Simulation summary

With r²SCAN, we obtain for an O atom (bonded to 1 In and 2 Ga; 2.65 Å from the defect) at an O vacancy holding one H (charge +1; as H on metal; the missing O was bonded to 1 In and 2 Ga; nearest metals Ga at 1.9 Å, Ga at 1.9 Å, In at 2.4 Å, In at 3.4 Å and Ga at 3.5 Å) in non-crystalline In-Ga oxide of metal composition In:Ga = 1:1 (remark: not checked against measurements; a learned potential made the glass; without the cell's charged background, about 0.2 eV higher per unit of positive charge; with the core hole its sign may differ) an initial-state O 1s core-level shift (CLS) from the mean O binding energy in the defect-free film of 0.62 eV and an initial-state O 1s core-level binding energy shift relative to the same atom in the defect-free structure of 0.22 eV.

Calculations on an O atom (of a hydroxyl; neighbours Ga at 1.85 Å (which has 4 O), In at 2.27 Å (6 O), In at 2.40 Å (6 O); H at 0.977 Å; 0.98 Å from the defect) at interstitial H (charge -1; as a hydroxyl; nearest metals Ga at 2.3 Å, In at 2.6 Å, In at 2.8 Å, Ga at 3.0 Å and In at 3.3 Å) in non-crystalline In-Ga oxide of metal composition In:Ga = 3:1 with r²SCAN (remark: not checked against measurements; a learned potential made the glass; the structure isn't a minimum in HSE06; it may ionize in a larger cell; metals trap two of the electrons, and in HSE06 such forms are almost never as stable as charge +1; includes a lasting rearrangement of the glass; without the cell's charged background, about 0.2 eV higher per unit of positive charge; with the core hole its sign may differ) yield an initial-state O 1s core-level shift (CLS) from the mean O binding energy in the defect-free film of 1.12 eV and an initial-state O 1s core-level binding energy shift relative to the same atom in the defect-free structure of 0.87 eV.

With r²SCAN, we obtain for an O atom (bonded to 3 In and 1 Zn; 2.94 Å from the defect) at an O vacancy (charge 0; the missing O was bonded to 3 In and 1 Zn; nearest metals In at 2.0 Å, In at 2.1 Å, In at 2.5 Å, Zn at 2.8 Å and In at 3.0 Å) in amorphous In-Zn oxide (In:Zn = 2:1) (remark: not checked against measurements; a learned potential made the glass; it may ionize in a larger cell; with the core hole its sign may differ) an initial-state O 1s core-level shift (CLS) from the mean O binding energy in the defect-free film of 0.22 eV and an initial-state O 1s core-level binding energy shift relative to the same atom in the defect-free structure of 0.04 eV.

With r²SCAN, we obtain for an O atom (bonded to 2 In and 1 Ga; to 2 In, 1 Ga and 1 Zn without the defect; 2.52 Å from the defect) at an O vacancy with one H 4.1 Å away (charge -1; as H on metal; the missing O was bonded to 2 Ga and 1 Zn; the metals nearest to the vacant site are In at 2.0 Å, In at 2.1 Å, In at 2.4 Å, Ga at 2.8 Å and Ga at 3.5 Å) in InGaZnO4 in the amorphous state (remark: not checked against measurements; a learned potential made the glass; it may ionize in a larger cell; metals trap two of the electrons, and in HSE06 such forms are almost never as stable as charge +1; without the cell's charged background, about 0.2 eV higher per unit of positive charge; with the core hole its sign may differ) an initial-state O 1s core-level shift (CLS) from the mean O binding energy in the defect-free film of -0.35 eV and an initial-state O 1s core-level binding energy shift relative to the same atom in the defect-free structure of -0.88 eV.

Calculations on an O atom (bonded to 3 In and 1 Zn; 2.83 Å from the defect) at an O vacancy holding one H (charge +1; as H on metal; the missing O was bonded to 3 In; nearest metals In at 1.9 Å, In at 2.0 Å, In at 2.1 Å, Zn at 3.5 Å and In at 3.5 Å) in non-crystalline In-Zn oxide of metal composition In:Zn = 5:1 with r²SCAN (remark: not checked against measurements; a learned potential made the glass; without the cell's charged background, about 0.2 eV higher per unit of positive charge; with the core hole its sign may differ) yield an initial-state O 1s core-level shift (CLS) from the mean O binding energy in the defect-free film of 0.52 eV and an initial-state O 1s core-level binding energy shift relative to the same atom in the defect-free structure of -0.24 eV.

Calculations on an O atom (bonded to 2 Ga and 2 Zn; 3.24 Å from the defect) at an O vacancy holding two H (charge +2; as one H on metal and a hydroxyl; the missing O was bonded to 2 Ga and 1 Zn; nearest metals Ga at 1.8 Å, Zn at 2.2 Å, Ga at 2.9 Å, Zn at 3.1 Å and Ga at 3.2 Å) in non-crystalline Ga-Zn oxide of metal composition Ga:Zn = 1:1 with r²SCAN (remark: not checked against measurements; a learned potential made the glass; without the cell's charged background, about 0.2 eV higher per unit of positive charge; with the core hole its sign may differ) yield an initial-state O 1s core-level shift (CLS) from the mean O binding energy in the defect-free film of 0.81 eV and an initial-state O 1s core-level binding energy shift relative to the same atom in the defect-free structure of -0.25 eV.

Calculations on an O atom (bonded to 2 Ga and 1 Zn; 2.37 Å from the defect) at interstitial H (charge -1; as a hydroxyl; nearest metals Ga at 2.4 Å, Ga at 2.5 Å, Ga at 2.6 Å, Ga at 2.8 Å and Zn at 3.0 Å) in non-crystalline Ga-Zn oxide of metal composition Ga:Zn = 2:1 with r²SCAN (remark: not checked against measurements; a learned potential made the glass; metals trap two of the electrons; includes a lasting rearrangement of the glass; without the cell's charged background, about 0.2 eV higher per unit of positive charge; with the core hole its sign may differ) yield an initial-state O 1s core-level shift (CLS) from the mean O binding energy in the defect-free film of -0.51 eV and an initial-state O 1s core-level binding energy shift relative to the same atom in the defect-free structure of -0.21 eV.

Calculations on an O atom (bonded to 1 In and 2 Ga; 1.95 Å from the defect) at interstitial H (charge +1; as a hydroxyl; nearest metals Ga at 2.5 Å, In at 2.6 Å, Ga at 2.7 Å, In at 2.9 Å and Ga at 2.9 Å) in a-InGaZnO (In:Ga:Zn = 2:3:1) with r²SCAN (remark: not checked against measurements; a learned potential made the glass; without the cell's charged background, about 0.2 eV higher per unit of positive charge; with the core hole its sign may differ) yield an initial-state O 1s core-level shift (CLS) from the mean O binding energy in the defect-free film of 0.38 eV and an initial-state O 1s core-level binding energy shift relative to the same atom in the defect-free structure of 0.48 eV.

With r²SCAN, we obtain for an O atom (bonded to 3 Ga; 3.00 Å from the defect) at an O vacancy (charge 0; the missing O was bonded to 1 In and 2 Ga; nearest metals In at 1.8 Å, Ga at 1.8 Å, Ga at 3.0 Å, Ga at 3.1 Å and Ga at 3.5 Å) in non-crystalline In-Ga oxide of metal composition In:Ga = 1:5 (remark: not checked against measurements; a learned potential made the glass; with the core hole its sign may differ) an initial-state O 1s core-level shift (CLS) from the mean O binding energy in the defect-free film of 0.03 eV and an initial-state O 1s core-level binding energy shift relative to the same atom in the defect-free structure of 0.03 eV.

Calculations on an O atom (bonded to 3 In; 3.79 Å from the defect) at interstitial H (charge -1; as H on metal; nearest metals Ga at 1.7 Å, In at 1.9 Å, In at 2.9 Å, In at 3.2 Å and Ga at 3.6 Å) in non-crystalline In-Ga oxide of metal composition In:Ga = 2:1 with r²SCAN (remark: not checked against measurements; a learned potential made the glass; usually not the lowest form at this charge; without the cell's charged background, about 0.2 eV higher per unit of positive charge; with the core hole its sign may differ) yield an initial-state O 1s core-level shift (CLS) from the mean O binding energy in the defect-free film of -0.29 eV and an initial-state O 1s core-level binding energy shift relative to the same atom in the defect-free structure of -0.04 eV.

With r²SCAN, we obtain for an O atom (bonded to 3 Ga; 3.21 Å from the defect) (the higher in shift of 2 such) at an O vacancy (charge 0; the missing O was bonded to 3 Ga; nearest metals Ga at 1.6 Å, Ga at 1.6 Å, Ga at 2.9 Å, Zn at 3.7 Å and Ga at 3.7 Å) in non-crystalline Ga-Zn oxide of metal composition Ga:Zn = 5:1 (remark: not checked against measurements; a learned potential made the glass; with the core hole its sign may differ) an initial-state O 1s core-level shift (CLS) from the mean O binding energy in the defect-free film of 0.33 eV and an initial-state O 1s core-level binding energy shift relative to the same atom in the defect-free structure of 0.36 eV.

With r²SCAN, we obtain for an O atom (bonded to 3 Ga; 3.66 Å from the defect) at an O vacancy holding one H (charge -1; as H on metal; the missing O was bonded to 3 Ga; nearest metals Ga at 1.9 Å, Ga at 1.9 Å, Ga at 2.0 Å, Ga at 2.6 Å and Ga at 3.2 Å) in Ga2O3 in the amorphous state (remark: not checked against measurements; a learned potential made the glass; metals trap two of the electrons; without the cell's charged background, about 0.2 eV higher per unit of positive charge; with the core hole its sign may differ) an initial-state O 1s core-level shift (CLS) from the mean O binding energy in the defect-free film of -0.19 eV and an initial-state O 1s core-level binding energy shift relative to the same atom in the defect-free structure of -0.50 eV.

Calculations on an O atom (bonded to 4 In; 2.65 Å from the defect) at an O vacancy holding one H (charge -1; as H on metal; the missing O was bonded to 2 In and 2 Zn; nearest metals Zn at 1.7 Å, In at 1.9 Å, Zn at 2.2 Å, In at 2.4 Å and Zn at 3.3 Å) in a-InGaZnO (In:Ga:Zn = 3:1:1) with r²SCAN (remark: not checked against measurements; a learned potential made the glass; it may ionize in a larger cell; metals trap two of the electrons, and in HSE06 such forms are almost never as stable as charge +1; without the cell's charged background, about 0.2 eV higher per unit of positive charge; with the core hole its sign may differ) yield an initial-state O 1s core-level shift (CLS) from the mean O binding energy in the defect-free film of -0.07 eV and an initial-state O 1s core-level binding energy shift relative to the same atom in the defect-free structure of -0.18 eV.

Calculations on an O atom (bonded to 4 Zn; 3.90 Å from the defect) at an O vacancy holding one H (charge -1; as H on metal; the missing O was bonded to 1 Ga and 3 Zn; nearest metals Zn at 1.5 Å, Ga at 1.7 Å, Zn at 2.0 Å, Zn at 2.3 Å and Ga at 3.5 Å) in a-InGaZnO (In:Ga:Zn = 1:3:6) with r²SCAN (remark: not checked against measurements; a learned potential made the glass; metals trap two of the electrons, and in HSE06 such forms are almost never as stable as charge +1; without the cell's charged background, about 0.2 eV higher per unit of positive charge; with the core hole its sign may differ) yield an initial-state O 1s core-level shift (CLS) from the mean O binding energy in the defect-free film of -0.20 eV and an initial-state O 1s core-level binding energy shift relative to the same atom in the defect-free structure of -0.03 eV.

With r²SCAN, we obtain for an O atom (bonded to 1 In and 3 Zn; 3.45 Å from the defect) at an O vacancy (charge 0; the missing O was bonded to 3 In and 1 Zn; nearest metals In at 2.1 Å, In at 2.1 Å, Zn at 2.6 Å, In at 2.9 Å and Zn at 3.7 Å) in a-InGaZnO (In:Ga:Zn = 10:1:1) (remark: not checked against measurements; a learned potential made the glass; with the core hole its sign may differ) an initial-state O 1s core-level shift (CLS) from the mean O binding energy in the defect-free film of 0.00 eV and an initial-state O 1s core-level binding energy shift relative to the same atom in the defect-free structure of 0.12 eV.

Calculations on an O atom (bonded to 2 In and 2 Zn; 3.00 Å from the defect) at interstitial H (charge -1; as H on metal; nearest metals Zn at 1.8 Å, In at 2.0 Å, Zn at 2.8 Å, Zn at 3.0 Å and In at 3.0 Å) in non-crystalline In-Zn oxide of metal composition In:Zn = 1:2 with r²SCAN (remark: not checked against measurements; a learned potential made the glass; usually not the lowest form at this charge; without the cell's charged background, about 0.2 eV higher per unit of positive charge; with the core hole its sign may differ) yield an initial-state O 1s core-level shift (CLS) from the mean O binding energy in the defect-free film of -0.26 eV and an initial-state O 1s core-level binding energy shift relative to the same atom in the defect-free structure of -0.23 eV.

Calculations on an O atom (of a hydroxyl; neighbours Ga at 1.85 Å (which has 4 O), Zn at 1.93 Å (4 O); H at 1.012 Å; 1.01 Å from the defect) at interstitial H (charge -1; as a hydroxyl; nearest metals Ga at 2.2 Å, Ga at 2.5 Å, Zn at 2.6 Å, Zn at 2.6 Å and Zn at 2.9 Å) in non-crystalline Ga-Zn oxide of metal composition Ga:Zn = 1:5 with r²SCAN (remark: not checked against measurements; a learned potential made the glass; it may ionize in a larger cell; metals trap two of the electrons, and in HSE06 such forms are almost never as stable as charge +1; without the cell's charged background, about 0.2 eV higher per unit of positive charge; with the core hole its sign may differ) yield an initial-state O 1s core-level shift (CLS) from the mean O binding energy in the defect-free film of 0.45 eV and an initial-state O 1s core-level binding energy shift relative to the same atom in the defect-free structure of 0.77 eV.

Calculations on an O atom (bonded to 1 Ga and 2 Zn; 2.95 Å from the defect) at interstitial H (charge -1; as H on metal; nearest metals Ga at 1.7 Å, Zn at 1.7 Å, Ga at 2.6 Å, Zn at 2.9 Å and Zn at 3.3 Å) in non-crystalline Ga-Zn oxide of metal composition Ga:Zn = 1:2 with r²SCAN (remark: not checked against measurements; a learned potential made the glass; usually not the lowest form at this charge; without the cell's charged background, about 0.2 eV higher per unit of positive charge; with the core hole its sign may differ) yield an initial-state O 1s core-level shift (CLS) from the mean O binding energy in the defect-free film of -0.40 eV and an initial-state O 1s core-level binding energy shift relative to the same atom in the defect-free structure of 0.13 eV.

With r²SCAN, we obtain for an O atom (neighbours Zn at 1.95 Å (which has 4 O), Zn at 1.99 Å (4 O), In at 2.11 Å (5 O), Zn at 2.21 Å (5 O); 3.24 Å from the defect) at an O vacancy holding one H (charge -1; as H on metal; the missing O was bonded to 1 In and 2 Zn; nearest metals Zn at 1.8 Å, In at 2.4 Å, Zn at 2.4 Å, In at 3.4 Å and Zn at 3.7 Å) in non-crystalline In-Zn oxide of metal composition In:Zn = 1:1 (remark: not checked against measurements; a learned potential made the glass; it may ionize in a larger cell; metals trap two of the electrons, and in HSE06 such forms are almost never as stable as charge +1; without the cell's charged background, about 0.2 eV higher per unit of positive charge; with the core hole its sign may differ) an initial-state O 1s core-level shift (CLS) from the mean O binding energy in the defect-free film of -0.38 eV and an initial-state O 1s core-level binding energy shift relative to the same atom in the defect-free structure of -0.36 eV.

With r²SCAN, we obtain for an O atom (bonded to 2 In and 2 Zn; 2.67 Å from the defect) at an O vacancy holding one H (charge -1; as H on metal; the missing O was bonded to 1 In and 3 Zn; nearest metals Zn at 1.7 Å, Zn at 1.9 Å, In at 2.1 Å, Zn at 2.6 Å and Zn at 2.9 Å) in non-crystalline In-Zn oxide of metal composition In:Zn = 1:5 (remark: not checked against measurements; a learned potential made the glass; it may ionize in a larger cell; metals trap two of the electrons, and in HSE06 such forms are almost never as stable as charge +1; without the cell's charged background, about 0.2 eV higher per unit of positive charge; with the core hole its sign may differ) an initial-state O 1s core-level shift (CLS) from the mean O binding energy in the defect-free film of -0.07 eV and an initial-state O 1s core-level binding energy shift relative to the same atom in the defect-free structure of -0.20 eV.

With r²SCAN, we obtain for an O atom (of a hydroxyl; neighbours In at 2.19 Å (which has 6 O), In at 2.32 Å (6 O), In at 2.43 Å (7 O); H at 0.976 Å; 0.98 Å from the defect) at interstitial H (charge +1; as a hydroxyl; nearest metals In at 2.4 Å, In at 2.7 Å, In at 2.7 Å, In at 2.8 Å and In at 2.8 Å) in In2O3 in the amorphous state (remark: not checked against measurements; a learned potential made the glass; without the cell's charged background, about 0.2 eV higher per unit of positive charge; with the core hole its sign may differ) an initial-state O 1s core-level shift (CLS) from the mean O binding energy in the defect-free film of 0.65 eV and an initial-state O 1s core-level binding energy shift relative to the same atom in the defect-free structure of 1.10 eV.

With r²SCAN, we obtain for an O atom (bonded to 2 In and 2 Ga; to 1 In and 2 Ga without the defect; 3.57 Å from the defect) at an O vacancy with one H 3.6 Å away (charge -1; as H on metal; the missing O was bonded to 1 In and 2 Ga; the metals nearest to the vacant site are In at 1.5 Å, Ga at 1.7 Å, In at 2.5 Å, Ga at 3.0 Å and Ga at 3.3 Å) in non-crystalline In-Ga oxide of metal composition In:Ga = 1:2 (remark: not checked against measurements; a learned potential made the glass; metals trap two of the electrons, and in HSE06 such forms are almost never as stable as charge +1; without the cell's charged background, about 0.2 eV higher per unit of positive charge; with the core hole its sign may differ) an initial-state O 1s core-level shift (CLS) from the mean O binding energy in the defect-free film of 0.10 eV and an initial-state O 1s core-level binding energy shift relative to the same atom in the defect-free structure of -0.52 eV.

Calculations on an O atom (bonded to 3 In and 1 Zn; 2.72 Å from the defect) at an O vacancy (charge +2; the missing O was bonded to 2 In and 2 Zn; nearest metals In at 2.3 Å, In at 2.6 Å, Zn at 2.7 Å, Zn at 3.0 Å and Zn at 3.1 Å) in a-InGaZnO (In:Ga:Zn = 2:1:3) with r²SCAN (remark: not checked against measurements; a learned potential made the glass; without the cell's charged background, about 0.2 eV higher per unit of positive charge; with the core hole its sign may differ) yield an initial-state O 1s core-level shift (CLS) from the mean O binding energy in the defect-free film of -0.11 eV and an initial-state O 1s core-level binding energy shift relative to the same atom in the defect-free structure of 0.05 eV.

With r²SCAN, we obtain for an O atom (bonded to 1 In and 3 Zn; 3.88 Å from the defect) at interstitial H (charge +1; as a hydroxyl; nearest metals Zn at 2.3 Å, In at 2.5 Å, In at 2.5 Å, In at 2.7 Å and In at 2.8 Å) in non-crystalline In-Zn oxide of metal composition In:Zn = 1:3 (remark: not checked against measurements; a learned potential made the glass; without the cell's charged background, about 0.2 eV higher per unit of positive charge; with the core hole its sign may differ) an initial-state O 1s core-level shift (CLS) from the mean O binding energy in the defect-free film of 0.05 eV and an initial-state O 1s core-level binding energy shift relative to the same atom in the defect-free structure of 0.24 eV.

Calculations on an O atom (bonded to 2 In and 1 Ga; 2.80 Å from the defect) at an O vacancy holding one H (charge -1; as H on metal; the missing O was bonded to 2 In and 2 Zn; nearest metals Zn at 1.9 Å, In at 2.1 Å, Zn at 2.7 Å, In at 3.0 Å and Ga at 3.2 Å) in a-InGaZnO (In:Ga:Zn = 1:1:2) with r²SCAN (remark: not checked against measurements; a learned potential made the glass; metals trap two of the electrons, and in HSE06 such forms are almost never as stable as charge +1; without the cell's charged background, about 0.2 eV higher per unit of positive charge; with the core hole its sign may differ) yield an initial-state O 1s core-level shift (CLS) from the mean O binding energy in the defect-free film of 0.15 eV and an initial-state O 1s core-level binding energy shift relative to the same atom in the defect-free structure of 0.36 eV.